Computed values

PBEsol gives Ti2SiGe [P21/m] a V/N of 15.0 Å3/atom.